| Crystal | Space group | System | Theory | Density of states within about 0.2 eV of the Fermi energy [states/eV per atom] |
|---|---|---|---|---|
| BaCa6 | R-3 | (10-10) surface, 9.5 Å film | vdW-DF2 | 1.195 |